At the r2SCAN+rVV10 level, cubic Br₆Cs₂Sb (space group Fm3̄m) shows a net moment of 0.00 μB per atom.
According to HSE06, triclinic AlGa₃La₄O₁₂ (space group P1̄) has a net moment of 0.00 μB per atom.
According to r2SCAN, zinc-blende TeZn has a net moment of 0.00 μB per atom.
According to r2SCAN, rhombohedral Al₄Si (space group R3̄m) has a net moment of 0.00 μB per atom.
According to r2SCANh, cubic Hg₃Sb₄Sr₃ (space group I4̄3d) has a net moment of 0.00 μB per atom.
At the r2SCAN+rVV10 level, tetragonal BaO₈PbW₂ (space group I4̄) shows a net moment of 0.00 μB per atom.
According to r2SCAN, triclinic H₆In₅O₁₂Sn (space group P1) has a net moment of 0.00 μB per atom.
At the r2SCAN+rVV10 level, rhombohedral BiInO₃ (space group R3c) shows a net moment of 0.00 μB per atom.
According to r2SCAN+rVV10, monoclinic Ca₂GeSnTe₄ (space group Pm) has a net moment of 0.00 μB per atom.
At the r2SCANh level, CsHf6(CN2)2F21 (space group C2/m) shows a net moment of 0.00 μB per atom.
At the r2SCAN level, orthorhombic AsCdGaS (space group Pmn2₁) shows a net moment of 0.00 μB per atom.
At the r2SCAN level, monoclinic Ca₂CrO₁₂Re₂ (space group C2/c) shows a net moment of 0.00 μB per atom.
According to r2SCAN+U, cubic Ni₇O₈ (space group Fm3̄m) has a net moment of 0.00 μB per atom.
According to r2SCAN+rVV10, ZnIn5O8 (space group F-43m) has a net moment of 0.00 μB per atom.
At the r2SCAN+rVV10 level, Mg3BiSb5 (space group I212121) shows a net moment of 0.00 μB per atom.
At the r2SCAN level, monoclinic ordered Sc₀.₁₂₅Ga₀.₈₇₅N (space group Cm) shows a net moment of 0.00 μB per atom.
According to HSE06, PbZrO3 (space group P21/c) has a net moment of 0.00 μB per atom.
According to r2SCAN, orthorhombic O₆Ta₂Y (space group Pmc2₁) (remark: the magnetic order is undecided) has a net moment of 0.00 μB per atom.
According to r2SCAN, hexagonal K₄ORb₂ (space group P6̄m2) has a net moment of 0.00 μB per atom.
According to r2SCAN, tetragonal Bi₂Mo₃ (space group I4/mmm) has a net moment of 0.00 μB per atom.
According to r2SCAN+D4, tetragonal Te₂Zr₃ (space group I4/mmm) has a net moment of 0.00 μB per atom.
At the PBEsol level, cubic BaMoO₆SrZn (space group F4̄3m) shows a net moment of 0.00 μB per atom.
At the vdW-DF-cx level, rhombohedral O₃SbSc (space group R3̄) shows a net moment of 0.00 μB per atom.
At the r2SCAN level, hexagonal CoSnY (space group P6̄2m) shows a net moment of 0.00 μB per atom.
At the r2SCAN+D4 level, orthorhombic Ge₄S₅ (space group Cmcm) shows a net moment of 0.00 μB per atom.
According to r2SCAN, rhombohedral Mg₇Mn₃O₁₃V₃ (space group R3) has a net moment of 0.00 μB per atom.
According to r2SCAN, monoclinic LiMgN₄WY (space group P2₁/c) has a net moment of 0.00 μB per atom.
According to r2SCAN, Ge2WN4 (space group P63/mmc) has a net moment of 0.00 μB per atom.
At the HSE06 level, tetragonal AlNbO₄ (space group I4₁md) shows a net moment of 0.00 μB per atom.
According to r2SCAN, monoclinic Cu₃₂OTe₂₄ (space group Cm) has a net moment of 0.00 μB per atom.
According to r2SCAN+rVV10, tetragonal GeMn₂Mo (space group I4/mmm) has a net moment of 0.00 μB per atom.
At the r2SCAN+rVV10 level, pyrite-type AuSb₂ shows a net moment of 0.00 μB per atom.